Calculated properties

scheelite CaWO<sub>4</sub> was studied in PBEsol, where its computed VBM–CBM gap equals 3.99 eV.